First-principles data

| formula | space group | theory | result |
|---|---|---|---|
| Ag3SiS4 | Pmn21 | r²SCAN | atomic volume 22 Å^3/atom |
| tantalum phosphide Ta5P4 | I4/m | r²SCAN | ratio of absorption cross-section to particle volume for a small sphere suspended in water at wavelengths of 400 to 700 nm 14 μm²/μm³; ratio of absorption cross-section to particle volume for a small sphere suspended in water at wavelengths of 700 to 1350 nm 4.9 μm²/μm³ |
| antimony oxysulfide (Sb2OS2) | P4/nmm | r²SCAN+rVV10 | conduction-band effective mass 0.24 mₑ |
| Mg2Pd3In intermetallic | P-3m1 | r²SCAN | magnitude of C_Q(In) 45.2 MHz; frequency of the uppermost In NQR line 7.54 MHz |
| V7Cr intermetallic | I4/mmm | r²SCAN | colour parameter L* 79; colour parameter a* -3; yellowness (b*) 3; chroma in the CIE L*a*b* colour space 4 |
| Na4SSe | P4/mmm | HSE06 | calculated E_g^dir 3.20 eV; calculated energy gap including spin-orbit interaction 3.11 eV |
| Ni9Ge2S2 | I-4m2 | r²SCAN | avg. Bader vol. (Ni) 10.8 Å^3; avg. Bader vol. (Ge) 12.5 Å^3; avg. Bader vol. (S) 16.8 Å^3 |
| magnesium indium chromium sulfide Mg2InCr3S8 | R-3m | r²SCAN | conduction-band effective mass 1.20 mₑ |
| BaZn intermetallic | Pm-3m | r²SCAN | Drude plasma frequency 4.94 eV; v_F,rms 6.66 ×10⁵ m/s; product of electrical resistivity ρ and carrier mean free path λ 13.7 ×10⁻¹⁶ Ω m² |
| francium plutonium oxide Fr2PuO3 | Cmc21 | r²SCAN+rVV10 | energy above hull (E_hull) 0.0 meV per atom; crystallographic density D_x 8.41 g/cm3; ΔE_f with SOC -2.465 eV per atom |
| mercury cadmium fluoride Hg4CdF12 | I4/mmm | r²SCAN | colour parameter L* 32; colour parameter a* -17; yellowness (b*) 11; chroma in the CIE L*a*b* colour space 20 |
| RbCuRuF6 | C2/c | r²SCAN | magnetic moment 0.0 μB per atom |